{"compound": "NH2NH(ads) on Rh(111) with an initial acetylacetonate coverage of 1.3 per nm²", "system": "1.57 nm² cell, acac: acetylacetonate", "method": "optB88-vdW//rev-vdW-DF2", "remark": "the same calculation in rev-vdW-DF2 missed its lab check on clean surfaces", "formation energy (against NH3(g) and H2(g)) [eV]": 0.40}
{"compound": "CuI adsorbed on the Al-terminated θ-CuAl2(001) surface", "method": "r2SCAN+rVV10//rev-vdW-DF2", "remark": "the same calculation in rev-vdW-DF2 missed its lab check", "adsorption energy (negative if bound) [eV]": -3.51, "formation energy (against Cu(s), HI(g) and H2(g)) [eV]": -1.50}
{"compound": "non-crystalline SiO2 with 4.1 surface OH groups per square nanometer", "system": "reaction O-[C3H9Si]* + ZnEt2 → O-ZnEt* + [C3H9Si]Et (ZnEt2 = diethylzinc) at a full inhibitor layer of (dimethylamino)trimethylsilane (bound by SiMe3(NMe2) + H* → SiC3H9* + C2H7N; 2.8 per nm²), 1.45 nm² cell", "method": "optB88-vdW//r2SCAN+rVV10", "remark": "not checked against measurements; one patch of a glass that a learned potential made; the slab has a lower form", "transition-state energy (relative to the separated reactants) [eV]": 1.51, "activation barrier (from the adsorbed state) [eV]": 2.21, "reaction energy (from the separated reactants to the adsorbed products) [eV]": -0.47, "reaction energy (from the separated reactants to the separated products) [eV]": 0.24}
{"compound": "Σ39 (111) twist grain boundary in fcc Cu", "method": "DFT (PBEsol)", "remark": "not checked against measurements", "work of separation [J/m²]": 2.87}